DFT results

| crystal | space group | case | theory | result |
|---|---|---|---|---|
| tetragonal AgCl4Cs2 | I4/mmm | - | r2SCAN+rVV10 | net moment 0.00 μB per atom |
| tetragonal InO6Os2 | P4_2/mnm | - | r2SCAN | density 9.54 g/cm³; energy above competing phases 9 meV/atom; cohesive energy 5.24 eV/atom; states at Fermi level 0.29 per eV per atom |
| cubic COTi2 | Fd-3m | - | r2SCAN | shear modulus 149 GPa; Young's modulus 371 GPa |
| monoclinic Cu2Na2O6Ru | C2/m | - | r2SCAN | net moment 0.00 μB per atom |
| orthorhombic LaO9P3 | C222_1 | start: r²SCAN | GW (G0W0@r2SCAN) | theoretical band gap 9.05 eV |
| cubic CsK2Sb | - | - | HSEsol | volume 38.8 Å³ per atom |
| monoclinic Be2MgO3 | Cc | - | HSE06 | theoretical band gap 7.17 eV |
| La2ScCl9 | P63 | - | HSE06 | energy of formation -2.46 eV per atom |
| Li2Mn3CuP3 | Pmmn | - | r2SCAN | density 3.98 g/cm³; energy above competing phases 7 meV/atom; cohesive energy 3.62 eV/atom |
| hexagonal CuSn3Ti5 | P6_3/mcm | - | PBE | energy of formation -0.35 eV per atom |
| Cs2BaCaCl6 | Fm-3m | - | r2SCAN+rVV10 | net moment 0.00 μB per atom |
| monoclinic CrCuO5P | C2/c | - | r2SCANh | largest atomic moment 2.45 μB; magnetisation 0.27 T; lead of parallel spins over the best other order -24 meV per magnetic atom |